{"compound": "WSe2/Ga2Se3 heterobilayer with polar α-In2Se3-type Ga2Se3", "system": "WSe2 (2×2) rotated 30° on the six-coordinate face of the polar monolayer (√3×√3), the latter strained to match and polarized away from the interface", "method": "optB86b-vdW", "remark": "not checked against measurements", "interlayer binding energy [meV/Å²]": 19.31, "interlayer spacing between the facing atomic planes [Å]": 3.420}